First-principles data

Task: estimate the r2SCAN result for Hf2NiPt9 (#123).
Answer: E_form -0.8 eV per atom

Task: estimate the r²SCAN+U result for Cu3(PO4)F3 (R3).
Answer: E_form -1.7 eV per atom

Task: estimate the r2SCAN result for Mg4Au5Al (#123).
Answer: E_form -0.6 eV per atom

Task: estimate the r²SCAN+rVV10 result for Bi3Te4 (#65).
Answer: E_form -0.2 eV per atom

Q: What does r2SCAN give for Mg3IrZn8 (#160)?
A: The E_form is -0.2 eV per atom.

Task: estimate the r2SCAN result for Y4Rh (#6).
Answer: E_form -0.4 eV per atom

Task: estimate the r2SCAN result for Zr3Be2B4 (C2/m).
Answer: E_form -0.8 eV per atom

Q: What does r2SCAN give for HfPt9Ga2 (#123)?
A: The E_form is -0.7 eV per atom.

Task: estimate the r²SCAN+rVV10 result for CoInTiTe3 (P21/m).
Answer: E_form -0.4 eV per atom

Task: estimate the r2SCAN result for Ti2Ir5GaB2 (P4/mbm).
Answer: E_form -0.7 eV per atom

Task: estimate the r2SCAN result for YFe2Si2 (#139).
Answer: E_form -0.6 eV per atom

Task: estimate the r2SCAN result for VIrAl2 (#225).
Answer: E_form -0.8 eV per atom

Task: estimate the r2SCAN result for LaY2Mg3 (#123).
Answer: E_form -0.1 eV per atom

Task: estimate the r2SCAN result for Y2Sc2Si2O (#139).
Answer: E_form -1.6 eV per atom

Q: What does r2SCAN give for KSrF4 (#141)?
A: The E_form is -3.0 eV per atom.

Task: estimate the r2SCAN result for FeCo7 (#166).
Answer: E_form 0.0 eV per atom

Task: estimate the r2SCAN result for EuSbO4 (P21/c).
Answer: E_form -2.3 eV per atom

Task: estimate the r²SCAN+U result for Cu3CdTi4O12 (Im-3).
Answer: E_form -2.3 eV per atom

Q: What does r²SCAN+rVV10 give for Cs2KGaSb2 (#72)?
A: The E_form is -0.6 eV per atom.

Q: What does r2SCAN give for Ta3Mo7 (#12)?
A: The E_form is -0.1 eV per atom.

Q: What does r²SCAN+rVV10 give for CsNaCeSe3 (#11)?
A: The E_form is -1.6 eV per atom.

Task: estimate the r²SCAN+rVV10 result for Cs2RbInBi2 (#72).
Answer: E_form -0.5 eV per atom

Q: What does r2SCAN give for Sr3Cu (#62)?
A: The E_form is 0.0 eV per atom.

Q: What does r²SCAN+rVV10 give for Nd2(C2O4)3·6H2O (#2)?
A: The E_form is -1.5 eV per atom.

Q: What does r2SCAN give for ScZr2Ni (P4mm)?
A: The E_form is -0.2 eV per atom.

Q: What does r²SCAN+rVV10 give for C4H18CaCl2O8 (#15)?
A: The E_form is -1.0 eV per atom.

Q: What does r²SCAN+rVV10 give for LaAs2 (#64)?
A: The E_form is -1.2 eV per atom.

Task: estimate the r2SCAN result for Ca3Ag8Sn (R3m).
Answer: E_form -0.2 eV per atom

Q: What does r2SCAN give for DyMo2SbO9 (#15)?
A: The E_form is -2.4 eV per atom.

Task: estimate the r2SCAN result for TiNb3Mn8 (#8).
Answer: E_form 0.0 eV per atom

Q: What does r2SCAN give for Si (Pbam)?
A: The E_form is 0.1 eV per atom.

Q: What does r2SCAN give for RhPd2Pt8 (#12)?
A: The E_form is 0.0 eV per atom.